First-principles data

Calculations on the gas-phase dissociative ionization e⁻ + MoCl3(OEt) → MoCl2(OEt)⁺ + Cl + 2 e⁻ with B2GP-PLYP-D3(BJ)//ωB97X-D3(BJ) (remark: not checked against measurements) yield a thermodynamic energy threshold E_thr at 0 K of 11.17 eV.

Calculations on the dipolar dissociation (DD) channel e + SiH3(CF3) → H⁻ + [SiH2(CF3)]⁺ + e (gas phase, rearranged cation) with r2SCAN-D4//ωB97X-D3(BJ) (remark: not checked against measurements) yield a thermodynamic energy threshold E_thr at 0 K of 9.92 eV.

With PBE0-D3(BJ)//ωB97X-D3(BJ), we obtain for dissociative ionisation of gas-phase B2Cl4 by electron impact, giving BCl2⁺, neutral BCl2 and 2 outgoing electrons (parent molecule: diboron tetrachloride) (remark: not checked against measurements) a thermodynamic energy threshold E_thr at 0 K of 11.62 eV.

With ωB97M-V//ωB97X-D3(BJ), we obtain for dissociative electron attachment to gas-phase TaCl4(OSiH3) forming SiH3O⁻ and TaCl4 (remark: not checked against measurements) a thermodynamic energy threshold E_thr at 0 K of 1.46 eV.

With B2GP-PLYP-D3(BJ)//ωB97X-D3(BJ), we obtain for the gas-phase dissociative electron attachment e⁻ + WO(OH) → WO⁻ + OH (remark: not checked against measurements) a thermodynamic energy threshold E_thr at 0 K of 3.98 eV.

With PBE0-D3(BJ)//ωB97X-D3(BJ), we obtain for the gas-phase DI process e⁻ + HfCl3(OCH2CF3) → 2e⁻ + HfCl3⁺ + OCH2CF3 (remark: not checked against measurements) a thermodynamic energy threshold E_thr at 0 K of 12.95 eV.

With B2GP-PLYP-D3(BJ)//ωB97X-D3(BJ), we obtain for Ir⁻ formation from gaseous Ir(PF3) by electron attachment with loss of neutral PF3 (remark: not checked against measurements) a thermodynamic energy threshold E_thr at 0 K of 1.29 eV.

With CCSD(T)//ωB97X-D3(BJ), we obtain for the gas-phase dissociative electron attachment e⁻ + GaMe(NH3) → Ga(NH3)⁻ (as loosely held pieces) + CH3 (remark: not checked against measurements) a thermodynamic energy threshold E_thr at 0 K of 2.52 eV.

Calculations on the gas-phase dissociative electron attachment e⁻ + Bi(NMe2) → Bi⁻ + NMe2 with r2SCAN-D4//ωB97X-D3(BJ) (remark: not checked against measurements; a ground state's spin is unsure) yield a thermodynamic energy threshold E_thr at 0 K of 0.32 eV.

With PBE0-D3(BJ)//ωB97X-D3(BJ), we obtain for the gas-phase dissociative electron attachment e⁻ + CF3SO3H → SO2(OH) + CF3⁻ (parent molecule: trifluoromethanesulfonic acid) (remark: not checked against measurements) a thermodynamic energy threshold E_thr at 0 K of 1.22 eV.

Calculations on the gas-phase ion-pair formation e⁻ + GaMe2(PH3) → GaMe2⁻ + PH3⁺ + e⁻ with r2SCAN-D4//ωB97X-D3(BJ) (remark: not checked against measurements) yield a thermodynamic energy threshold E_thr at 0 K of 9.19 eV.

Calculations on the gas-phase dissociative ionization e⁻ + SnF2(NH2)2 → SnF(NH2)2⁺ + F + 2 e⁻ with CCSD(T)//ωB97X-D3(BJ) (remark: not checked against measurements) yield a thermodynamic energy threshold E_thr at 0 K of 12.54 eV.

Calculations on the gas-phase dissociative electron attachment e⁻ + Si(SiH3)F → Si(SiH3) + F⁻ with PBE0-D3(BJ)//ωB97X-D3(BJ) (remark: not checked against measurements) yield a thermodynamic energy threshold E_thr at 0 K of 2.55 eV.

With B2GP-PLYP-D3(BJ)//ωB97X-D3(BJ), we obtain for the reaction Ni(CO)3(g) + e⁻ → Ni(CO)2⁻(g) + CO⁺(g) + e⁻ (remark: not checked against measurements; the double hybrid and the other functionals disagree; spin-contaminated) a thermodynamic energy threshold E_thr at 0 K of 17.05 eV.

Calculations on the gas-phase DEA reaction CHFClBr + e⁻ → CHClBr⁻ + F with PBE0-D3(BJ)//ωB97X-D3(BJ) (remark: not checked against measurements) yield a thermodynamic energy threshold E_thr at 0 K of 3.12 eV.

With ωB97M-V//ωB97X-D3(BJ), we obtain for the gas-phase dissociative ionization e⁻ + BMe2(SMe) → BMe(SMe) + CH3⁺ + 2 e⁻ (remark: not checked against measurements) a thermodynamic energy threshold E_thr at 0 K of 14.13 eV.